{"formula": "gaseous POF3", "case": "name: phosphoryl fluoride", "xc": "ωB97M-V//ωB97X-D3(BJ)", "oxygen 2p content of the orbital vacated by vertical electron removal [%]": 81, "fluorine 2p content of the orbital vacated by vertical electron removal [%]": 10, "phosphorus 3p content of the orbital vacated by vertical electron removal [%]": 6, "RMS radius of the orbital vacated by vertical ionization [Å]": 1.1}
{"formula": "gaseous BaO", "case": "name: barium monoxide", "xc": "ωB97M-V//ωB97X-D3(BJ)", "oxygen 2p content of the orbital vacated by vertical electron removal [%]": 74, "barium 5p content of the orbital vacated by vertical electron removal [%]": 7, "fraction of the orbital vacated by vertical ionization not spanned by the occupied free-atom shells [%]": 17, "RMS radius of the orbital vacated by vertical ionization [Å]": 1.5}
{"formula": "gaseous MoO2Cl(OiPr)", "case": "name: chloro(isopropoxo)dioxomolybdenum", "xc": "ωB97M-V//ωB97X-D3(BJ)", "oxygen 2p content of the orbital vacated by vertical electron removal [%]": 68, "carbon 2p content of the orbital vacated by vertical electron removal [%]": 20, "chlorine 3p content of the orbital vacated by vertical electron removal [%]": 5, "RMS radius of the orbital vacated by vertical ionization [Å]": 1.9}
{"formula": "gaseous SnOBr2", "case": "name: dibromooxotin", "xc": "ωB97M-V//ωB97X-D3(BJ)", "oxygen 2p content of the orbital vacated by vertical electron removal [%]": 90, "bromine 4p content of the orbital vacated by vertical electron removal [%]": 6, "RMS radius of the orbital vacated by vertical ionization [Å]": 1.3}
{"formula": "gaseous GeH2(OH)2", "case": "name: dihydroxygermane", "xc": "ωB97M-V//ωB97X-D3(BJ)", "oxygen 2p content of the orbital vacated by vertical electron removal [%]": 82, "hydrogen 1s content of the orbital vacated by vertical electron removal [%]": 13, "RMS radius of the orbital vacated by vertical ionization [Å]": 1.8}
{"formula": "gaseous SnMe3(OMe)", "case": "name: methoxotrimethyltin", "xc": "ωB97M-V//ωB97X-D3(BJ)", "oxygen 2p content of the orbital vacated by vertical electron removal [%]": 64, "carbon 2p content of the orbital vacated by vertical electron removal [%]": 21, "hydrogen 1s content of the orbital vacated by vertical electron removal [%]": 11, "RMS radius of the orbital vacated by vertical ionization [Å]": 1.8}
{"formula": "gaseous Mg(OH)(OtBu)", "case": "name: (tert-butoxo)(hydroxo)magnesium", "xc": "ωB97M-V//ωB97X-D3(BJ)", "oxygen 2p content of the orbital vacated by vertical electron removal [%]": 67, "carbon 2p content of the orbital vacated by vertical electron removal [%]": 23, "hydrogen 1s content of the orbital vacated by vertical electron removal [%]": 4, "RMS radius of the orbital vacated by vertical ionization [Å]": 1.5}
{"formula": "gaseous MeSO3H", "case": "name: methanesulfonic acid", "xc": "ωB97M-V//ωB97X-D3(BJ)", "oxygen 2p content of the orbital vacated by vertical electron removal [%]": 93, "RMS radius of the orbital vacated by vertical ionization [Å]": 1.6}
{"formula": "gaseous TeO2F2", "case": "name: difluorodioxotellurium", "xc": "ωB97M-V//ωB97X-D3(BJ)", "oxygen 2p content of the orbital vacated by vertical electron removal [%]": 95, "RMS radius of the orbital vacated by vertical ionization [Å]": 1.4}
{"formula": "gaseous Et2O", "case": "name: diethyl ether", "xc": "ωB97M-V//ωB97X-D3(BJ)", "oxygen 2p content of the orbital vacated by vertical electron removal [%]": 67, "hydrogen 1s content of the orbital vacated by vertical electron removal [%]": 25, "carbon 2p content of the orbital vacated by vertical electron removal [%]": 7, "RMS radius of the orbital vacated by vertical ionization [Å]": 1.4}
{"formula": "gaseous BCl2(O2CH)", "case": "name: dichloro(formato)borane", "xc": "ωB97M-V//ωB97X-D3(BJ)", "oxygen 2p content of the orbital vacated by vertical electron removal [%]": 68, "chlorine 3p content of the orbital vacated by vertical electron removal [%]": 21, "hydrogen 1s content of the orbital vacated by vertical electron removal [%]": 7, "RMS radius of the orbital vacated by vertical ionization [Å]": 1.8}
{"formula": "gaseous CF3SO3H", "case": "name: trifluoromethanesulfonic acid", "xc": "ωB97M-V//ωB97X-D3(BJ)", "oxygen 2p content of the orbital vacated by vertical electron removal [%]": 66, "fluorine 2p content of the orbital vacated by vertical electron removal [%]": 15, "carbon 2p content of the orbital vacated by vertical electron removal [%]": 8, "carbon 2s content of the orbital vacated by vertical electron removal [%]": 5, "fraction of the orbital vacated by vertical ionization not spanned by the occupied free-atom shells [%]": 5, "RMS radius of the orbital vacated by vertical ionization [Å]": 1.8}
{"formula": "gaseous ScO(OH)", "case": "name: hydroxooxoscandium", "xc": "ωB97M-V//ωB97X-D3(BJ)", "oxygen 2p content of the orbital vacated by vertical electron removal [%]": 84, "scandium 3d content of the orbital vacated by vertical electron removal [%]": 6, "fraction of the orbital vacated by vertical ionization not spanned by the occupied free-atom shells [%]": 6, "RMS radius of the orbital vacated by vertical ionization [Å]": 1.2}
{"formula": "gaseous SO2Br", "case": "name: bromodioxosulfur", "xc": "ωB97M-V//ωB97X-D3(BJ)", "oxygen 2p content of the orbital vacated by vertical electron removal [%]": 35, "bromine 4p content of the orbital vacated by vertical electron removal [%]": 32, "sulfur 3p content of the orbital vacated by vertical electron removal [%]": 15, "sulfur 3s content of the orbital vacated by vertical electron removal [%]": 13, "fraction of the orbital vacated by vertical ionization not spanned by the occupied free-atom shells [%]": 5, "RMS radius of the orbital vacated by vertical ionization [Å]": 1.8}
{"formula": "gaseous P(OH)3", "case": "name: trihydroxyphosphine", "xc": "ωB97M-V//ωB97X-D3(BJ)", "oxygen 2p content of the orbital vacated by vertical electron removal [%]": 37, "phosphorus 3p content of the orbital vacated by vertical electron removal [%]": 32, "phosphorus 3s content of the orbital vacated by vertical electron removal [%]": 23, "RMS radius of the orbital vacated by vertical ionization [Å]": 1.6}
{"formula": "gaseous SeO2(OH)", "case": "name: hydroxodioxoselenium", "xc": "ωB97M-V//ωB97X-D3(BJ)", "remark": "spin-contaminated", "oxygen 2p content of the orbital vacated by vertical electron removal [%]": 75, "selenium 4p content of the orbital vacated by vertical electron removal [%]": 10, "selenium 4s content of the orbital vacated by vertical electron removal [%]": 10, "RMS radius of the orbital vacated by vertical ionization [Å]": 1.5}
{"formula": "gaseous Cu(OH)2", "case": "name: dihydroxocopper", "xc": "ωB97M-V//ωB97X-D3(BJ)", "remark": "spin-contaminated", "oxygen 2p content of the orbital vacated by vertical electron removal [%]": 78, "copper 3d content of the orbital vacated by vertical electron removal [%]": 21, "RMS radius of the orbital vacated by vertical ionization [Å]": 1.1}
{"formula": "gaseous Si(OMe)3(O2CH)", "case": "name: (formato)trimethoxysilane", "xc": "ωB97M-V//ωB97X-D3(BJ)", "oxygen 2p content of the orbital vacated by vertical electron removal [%]": 78, "hydrogen 1s content of the orbital vacated by vertical electron removal [%]": 14, "carbon 2p content of the orbital vacated by vertical electron removal [%]": 7, "RMS radius of the orbital vacated by vertical ionization [Å]": 2.1}
{"formula": "gaseous Hf(OH)4", "case": "name: tetrahydroxohafnium", "xc": "ωB97M-V//ωB97X-D3(BJ)", "oxygen 2p content of the orbital vacated by vertical electron removal [%]": 99, "RMS radius of the orbital vacated by vertical ionization [Å]": 2.0}
{"formula": "gaseous ZnCl(OMe)", "case": "name: chloro(methoxo)zinc", "xc": "ωB97M-V//ωB97X-D3(BJ)", "oxygen 2p content of the orbital vacated by vertical electron removal [%]": 76, "hydrogen 1s content of the orbital vacated by vertical electron removal [%]": 13, "carbon 2p content of the orbital vacated by vertical electron removal [%]": 4, "RMS radius of the orbital vacated by vertical ionization [Å]": 1.4}
{"formula": "gaseous SO2Cl2", "case": "name: sulfuryl chloride", "xc": "ωB97M-V//ωB97X-D3(BJ)", "oxygen 2p content of the orbital vacated by vertical electron removal [%]": 65, "chlorine 3p content of the orbital vacated by vertical electron removal [%]": 34, "RMS radius of the orbital vacated by vertical ionization [Å]": 1.9}
{"formula": "gaseous n-C3F7OCH3", "case": "name: heptafluoropropyl methyl ether", "xc": "ωB97M-V//ωB97X-D3(BJ)", "oxygen 2p content of the orbital vacated by vertical electron removal [%]": 65, "hydrogen 1s content of the orbital vacated by vertical electron removal [%]": 14, "carbon 2p content of the orbital vacated by vertical electron removal [%]": 10, "fluorine 2p content of the orbital vacated by vertical electron removal [%]": 9, "RMS radius of the orbital vacated by vertical ionization [Å]": 1.4}
{"formula": "gaseous GaF3(OMe2)", "case": "name: (dimethyl ether)trifluorogallium", "xc": "ωB97M-V//ωB97X-D3(BJ)", "oxygen 2p content of the orbital vacated by vertical electron removal [%]": 59, "hydrogen 1s content of the orbital vacated by vertical electron removal [%]": 20, "carbon 2p content of the orbital vacated by vertical electron removal [%]": 11, "fluorine 2p content of the orbital vacated by vertical electron removal [%]": 7, "RMS radius of the orbital vacated by vertical ionization [Å]": 1.6}
{"formula": "gaseous AlF3(thf)", "case": "name: trifluoro(tetrahydrofuran)aluminium", "xc": "ωB97M-V//ωB97X-D3(BJ)", "oxygen 2p content of the orbital vacated by vertical electron removal [%]": 55, "hydrogen 1s content of the orbital vacated by vertical electron removal [%]": 22, "carbon 2p content of the orbital vacated by vertical electron removal [%]": 17, "fluorine 2p content of the orbital vacated by vertical electron removal [%]": 4, "RMS radius of the orbital vacated by vertical ionization [Å]": 1.6}
{"formula": "gaseous SiF(OMe)3", "case": "name: fluorotrimethoxysilane", "xc": "ωB97M-V//ωB97X-D3(BJ)", "oxygen 2p content of the orbital vacated by vertical electron removal [%]": 72, "hydrogen 1s content of the orbital vacated by vertical electron removal [%]": 15, "carbon 2p content of the orbital vacated by vertical electron removal [%]": 9, "RMS radius of the orbital vacated by vertical ionization [Å]": 2.1}
{"formula": "gaseous B2(OH)4", "case": "name: tetrahydroxydiboron", "xc": "ωB97M-V//ωB97X-D3(BJ)", "oxygen 2p content of the orbital vacated by vertical electron removal [%]": 43, "boron 2p content of the orbital vacated by vertical electron removal [%]": 30, "boron 2s content of the orbital vacated by vertical electron removal [%]": 14, "hydrogen 1s content of the orbital vacated by vertical electron removal [%]": 5, "fraction of the orbital vacated by vertical ionization not spanned by the occupied free-atom shells [%]": 5, "RMS radius of the orbital vacated by vertical ionization [Å]": 1.7}
{"formula": "gaseous (SiF3)2O", "case": "name: hexafluorodisiloxane", "xc": "ωB97M-V//ωB97X-D3(BJ)", "oxygen 2p content of the orbital vacated by vertical electron removal [%]": 65, "fluorine 2p content of the orbital vacated by vertical electron removal [%]": 33, "RMS radius of the orbital vacated by vertical ionization [Å]": 1.7}
{"formula": "gaseous CrO2H(OiPr)", "case": "name: hydrido(isopropoxo)dioxochromium", "xc": "ωB97M-V//ωB97X-D3(BJ)", "oxygen 2p content of the orbital vacated by vertical electron removal [%]": 71, "carbon 2p content of the orbital vacated by vertical electron removal [%]": 17, "hydrogen 1s content of the orbital vacated by vertical electron removal [%]": 9, "RMS radius of the orbital vacated by vertical ionization [Å]": 2.0}
{"formula": "gaseous In(OiPr)3", "case": "name: triisopropoxoindium", "xc": "ωB97M-V//ωB97X-D3(BJ)", "oxygen 2p content of the orbital vacated by vertical electron removal [%]": 75, "carbon 2p content of the orbital vacated by vertical electron removal [%]": 17, "RMS radius of the orbital vacated by vertical ionization [Å]": 1.6}
{"formula": "gaseous MoO2HCl", "case": "name: chlorohydridodioxomolybdenum", "xc": "ωB97M-V//ωB97X-D3(BJ)", "oxygen 2p content of the orbital vacated by vertical electron removal [%]": 97, "RMS radius of the orbital vacated by vertical ionization [Å]": 1.6}
{"formula": "gaseous ClO2F", "case": "name: fluorodioxochlorine", "xc": "ωB97M-V//ωB97X-D3(BJ)", "oxygen 2p content of the orbital vacated by vertical electron removal [%]": 61, "fluorine 2p content of the orbital vacated by vertical electron removal [%]": 14, "chlorine 3p content of the orbital vacated by vertical electron removal [%]": 10, "chlorine 3s content of the orbital vacated by vertical electron removal [%]": 9, "fraction of the orbital vacated by vertical ionization not spanned by the occupied free-atom shells [%]": 5, "RMS radius of the orbital vacated by vertical ionization [Å]": 1.5}
{"formula": "gaseous GeMe3(OAc)", "case": "name: (acetato)trimethylgermane", "xc": "ωB97M-V//ωB97X-D3(BJ)", "oxygen 2p content of the orbital vacated by vertical electron removal [%]": 86, "carbon 2p content of the orbital vacated by vertical electron removal [%]": 9, "RMS radius of the orbital vacated by vertical ionization [Å]": 1.4}